DFT results

With DFT-HSE06, we obtain for interstitial C near the interface of nitrided SiO2 on 4H-SiC(11-20) (0.9 Å from interface 2 on the amorphous SiO2 side, 1 N neighbours at q = +2, 1 H, 1 O and 2 Si neighbours at q = -2) (remark: one site in one model; the defect moves or rebonds away from this site; this method missed its lab check) an Et − Ev (0/-1), 4H-SiC of 2.92 eV, a 0/-1 transition level below the CBM of 4H-SiC of 0.22 eV, a defect level (0/-1) above EV of a-SiO2 of 5.51 eV and an EC − Et (0/-1, a-SiO2) of 1.96 eV.